Calculated properties

hybrid DFT (HSE06) gives Tc on Si's site in alpha-quartz SiO2 (P3221) (net spin 3 μB at charge 0 and 4 μB at charge -1) (remark: from an extrapolated curve; such barriers missed their lab check, and real ones can be far lower) a classical electron capture barrier at charge 0 from the configuration coordinate diagram of 0.46 eV and a classical hole capture barrier at charge -1 from the configuration coordinate diagram of 2.10 eV.
hybrid DFT (HSE06) predicts that a substitutional nitrogen impurity at the oxygen site in rhombohedral AlLaO3 (net spin 1 μB at charge 0 and 0 μB at charge -1) (remark: from an extrapolated curve; such barriers missed their lab check, and real ones can be far lower) has a classical hole capture barrier at charge -1 from the configuration coordinate diagram of 0.25 eV.
hybrid DFT (HSE06) predicts that a substitutional manganese impurity at the gallium site adjacent to a substitutional tin impurity at the gallium site in hexagonal GaN (net spin 3 μB at charge +2 and 4 μB at charge +1) (remark: the pair isn't bound at some charges; from an extrapolated curve; such barriers missed their lab check, and real ones can be far lower) has a classical electron capture barrier at charge +2 from the configuration coordinate diagram of 1.45 eV.
DFT (r2SCAN) gives a substitutional cobalt impurity at the silicon site in beta-CSi (net spin 3 μB at charge 0 and 4 μB at charge -1, in a metastable form at charge 0) (remark: a lower electronic state was found; the spin is unsure; the carrier changes its orbital on the way; from an extrapolated curve; such barriers missed their lab check, and real ones can be far lower) a classical electron capture barrier at charge 0 from the configuration coordinate diagram of 0.12 eV and a classical hole capture barrier at charge -1 from the configuration coordinate diagram of 0.28 eV.